Computed values

* ZnBeS2 (space group No. 122): r2SCAN meta-GGA m_e* in the ab plane 0.33 m_0, electron effective mass m_e* along the c direction 0.80 m_0
* Ag2TeSe2S (space group No. 36): r²SCAN+rVV10 effective electron mass in the a direction 0.55 m_0, electron effective mass m_e* along the c direction 1.9 m_0, m_e* along b 2.3 m_0
* Tl2CdCoF6 (space group No. 10): r²SCAN+U m_e* (2° from [100]) 0.81 m_0, conduction-band effective mass normal to that direction 0.52 m_0
* Tl2HgThBr6 (space group No. 146): r²SCAN+rVV10 m_e* in the ab plane 6.3 m_0, electron effective mass m_e* along the c direction 11 m_0
* Zn4MnTe5 (space group No. 82): r²SCAN+rVV10 m_e* in the ab plane 1.9 m_0, electron effective mass m_e* along the c direction 0.72 m_0
* AuSbOS (space group No. 4): r2SCAN meta-GGA effective electron mass at 6° to the a* axis 0.46 m_0, m_e* along b 1.1 m_0, electron effective mass in a direction tilted 6 degrees from the c axis 1.7 m_0
* LiGdSeS (space group R3m): r2SCAN meta-GGA m_e* in the ab plane 0.57 m_0, electron effective mass m_e* along the c direction 0.60 m_0
* α-NaFeO2-type KCeS2: r²SCAN+rVV10 m_e* in the ab plane 3.5 m_0, electron effective mass m_e* along the c direction 2.2 m_0
* Tl2GeSe3 (space group No. 2): r²SCAN+rVV10 electron mass 5° off the [01−1] direction 0.37 m_0, effective electron mass at 19° to the a* axis 0.64 m_0, electron mass 6° off the [1−1−1] direction 0.89 m_0
* Ca2Ta2O7 (space group No. 12): r2SCAN meta-GGA effective electron mass at 4° to the a* axis 2.3 m_0, electron effective mass in a direction tilted 4 degrees from the c axis 8.3 m_0, m_e* along b 14 m_0
* C2H6FeO6 (space group No. 14): r²SCAN+U+rVV10 electron effective mass m_e* along the c direction 8.0 m_0, m_e* along b 8.7 m_0
* CrAsS4 (space group No. 12): r²SCAN+rVV10 electron effective mass in a direction tilted 2 degrees from the c axis 0.91 m_0, m_e* along b 1.1 m_0, effective electron mass at 2° to the a* axis 2.1 m_0